Calculated properties

When LaFeSe3 (Pm-3m, no. 221) (on the lattice of LaFeS3) is calculated with GGA-PBE, the magnetic moment is 0.5 μB per atom.